Calculated properties

Calculations on rhombohedral H<sub>3</sub>NaO<sub>4</sub>Ti(10-14) surface (#148) with r2SCAN yield a surface energy of 0.35 J/m2.
With r2SCAN, we obtain for rhombohedral C<sub>2</sub>MoTi(01-12) surface (#160) a surface energy of 2.92 J/m2.
Calculations on tetragonal Na<sub>5</sub>SbSe<sub>8</sub>W(100) surface (#81) with r2SCAN+rVV10 yield a surface energy of 0.31 J/m2.
With r2SCAN, we obtain for cubic Ag<sub>2</sub>O<sub>7</sub>Ta<sub>2</sub>(331) surface (#227) a surface energy of 0.98 J/m2.
Calculations on the (210) facet of cubic Na<sub>3</sub>As (sodium arsenide) (#225) with r2SCAN+rVV10 yield a surface energy of 0.51 J/m2.
With r2SCAN+rVV10, we obtain for hexagonal BaHfTe<sub>2</sub>(10-11) surface (#194) a surface energy of 0.51 J/m2.
With r2SCAN+rVV10, we obtain for monoclinic Cd<sub>6</sub>Sb<sub>2</sub>Te<sub>4</sub>Zn(016) surface (#5) a surface energy of 0.42 J/m2.
With r2SCAN+rVV10, we obtain for monoclinic Ba<sub>11</sub>Bi<sub>4</sub>Te<sub>5</sub>(10-1) surface (#9) a surface energy of 0.55 J/m2.
With r2SCAN, we obtain for monoclinic BaH<sub>12</sub>Ir<sub>2</sub>Nd<sub>2</sub>Te(10-1) surface (#12) a surface energy of 0.50 J/m2.
Calculations on monoclinic Ca<sub>3</sub>CdO<sub>8</sub>(10-1) surface (#3) with r2SCAN yield a surface energy of 0.59 J/m2.
With r2SCAN, we obtain for tetragonal Nb<sub>2</sub>O<sub>8</sub>TiZn(101) surface (#115) a surface energy of 0.77 J/m2.
Calculations on monoclinic Cu<sub>2</sub>Se<sub>3</sub>Si(101) surface (#9) with r2SCAN+rVV10 (remark: may be polar) yield a surface energy of 0.57 J/m2.
With r2SCAN, we obtain for cubic BFe<sub>3</sub>Pt(110) surface (#221) (remark: perhaps lowered by a distortion) a surface energy of 1.43 J/m2.
Calculations on monoclinic Cu<sub>3</sub>Ir<sub>4</sub>Sb<sub>4</sub>Sc<sub>3</sub>Sn<sub>3</sub>Zr<sub>4</sub>(001) surface (#5) with r2SCAN (remark: may be polar) yield a surface energy of 1.73 J/m2.
Calculations on the (10-1) surface of CuP2O6 (C2/c) with r2SCAN+U+rVV10 (remark: may be polar) yield a surface energy of 1.50 J/m2.
Calculations on the (100) surface of ScInAl2O6 (P21/m) with r2SCAN yield a surface energy of 1.74 J/m2.